DFT results

Task: estimate the r²SCAN result for the (100) orthorhombic LiAg₁₄In surface (Amm2).
Answer: r²SCAN adsorption energy of H₂O -0.65 eV, r²SCAN adsorption energy of NH₃ -0.74 eV and adsorption energy of H₂O relative to that of NH₃ at the r²SCAN level 0.090 eV

Q: What does r²SCAN give for Cu2CdGeSe3S (Cm)?
A: The mean atomic volume is 22.2 Å3/atom.

Task: estimate the r²SCAN result for cubic Fe₃Rh (Fm3̄m).
Answer: crystal density 8.92 g/cc, formation energy with respect to competing phases 23 meV atom⁻¹, cohesion energy 5.00 eV/atom and density of states at the Fermi energy 0.28 per eV per atom

Task: estimate the r²SCAN result for trigonal Li₃Nb₆O₁₁ (P3̄m1).
Answer: bulk modulus B_0 124 GPa

Task: estimate the r²SCAN result for orthorhombic Mo₃CoB₃ (Cmcm).
Answer: net magnetization 0.00 μB per atom

Task: estimate the r²SCAN result for tetragonal V₅Mo₄Al (P4/mmm).
Answer: bulk modulus B_0 200 GPa

Q: What does a hydrogen-like model (on r2SCAN's band mass) give for the point defect Liᵢ in monoclinic Ga₄SnO₈ (C2/m) (remark: a hydrogen-like estimate)?
A: The donor transition level below the conduction band minimum is 0.04 eV and the depth ΔE of the deepest defect level from the closer of E_c and E_v is 0.04 eV.

Q: What does r2SCAN+rVV10 give for orthorhombic PbBi₂S₄ (Pnma)?
A: The shear modulus μ is 22 GPa and the E is 55 GPa.

Task: estimate the HSE result for BaCaSn (Pnma).
Answer: calculated minimum direct energy gap 0.67 eV

In the lab, Ag3Sb (dyscrasite, Pmm2) shows a density of 9.75 g/cm³ (X-ray density from cell).
Task: estimate the r²SCAN result for orthorhombic Ag₃Sb (Pmmn).
Answer: crystal density 9.48 g/cc, formation energy with respect to competing phases 46 meV atom⁻¹, cohesion energy 2.74 eV/atom and density of states at the Fermi energy 0.20 per eV per atom

Q: What does r²SCAN give for monoclinic SrAl₄O₇ (C2/c)?
A: The enthalpy of formation is -3.33 eV/atom.

Task: estimate the r²SCAN result for the (10-10) surface of YBiO3 (R3c).
Answer: specific surface energy 0.95 J/m^2

Task: estimate the r2SCAN+rVV10 result for Na2PdP2O7 (C2/c).
Answer: crystal density 3.60 g/cc, formation energy with respect to competing phases -7 meV atom⁻¹ and cohesion energy 4.95 eV/atom

Q: What does r2SCAN+U give for Ce2FeO5 (Pnma)?
A: The maximum local magnetic moment is 3.78 μB, the μ_0M_s is 0.00 T and the FM stabilisation energy against the most favourable competing order is -38 meV per magnetic atom.

Task: estimate the HSE result for cubic TiV₂O₄ (Fd3̄m).
Answer: calculated bandgap 1.95 eV

When WSi2 (I4/mmm) is measured, the formation enthalpy is -91.8 kJ/mol.
Q: What does r2SCAN+rVV10 give for hexagonal WSi₂ (P6₂22) (treated as non-magnetic)?
A: The enthalpy of formation is -0.26 eV/atom.

Q: What does r²SCAN give for the (010) orthorhombic HoCo₂Ga₃ surface (Cmcm) (remark: on (010), N next to Ho, H to Co and Ho)?
A: The E_a(NH₃* dissociation, r2SCAN) is 1.28 eV, the ΔE‡_diss from NH₃(g) (r²SCAN) is 0.27 eV and the r²SCAN transition state energy for dissociative chemisorption of NH₃ is 0.268 eV.

Q: What does r²SCAN give for orthorhombic Ca₃GaAs₃ (Pnma)?
A: The electronic dielectric permittivity ε_el (r2SCAN meta-GGA) is 9.46.

Q: What does r²SCAN give for orthorhombic Ac₄GeTe₃ (Cmmm)?
A: The bulk modulus B_0 is 52 GPa.

Q: What does r²SCAN give for the (110) orthorhombic HfTiIr surface (Imma)?
A: The specific surface energy is 2.44 J/m^2.

Task: estimate the r2SCANh result for Ag15CuCd8Si8S32 (P1).
Answer: calculated E_gap with SO coupling 2.13 eV, crystal density 4.51 g/cc and formation energy with respect to competing phases 2 meV atom⁻¹

Task: estimate the r2SCAN+rVV10 result for orthorhombic Ga₂Te₃ (Imm2).
Answer: bulk modulus B_0 30 GPa

Task: estimate the the study of adsorption in HSE06 (starting from r2SCAN+rVV10's structures) result for the (010) orthorhombic ScInTe₃ surface (Cmc2₁).
Answer: adsorption energy E_ads of CO calculated with the HSE06 hybrid functional 0.02 eV

Task: estimate the r²SCAN result for the (210) orthorhombic Rh₂Ge surface (Pnma).
Answer: work function φ 4.79 eV